compound & space group & method & D(E$_F$) with spin-orbit interaction [per eV per atom] \\
\hline
orthorhombic Au$_5$Y$_6$ & No. 71 & r²SCAN & 0.63 \\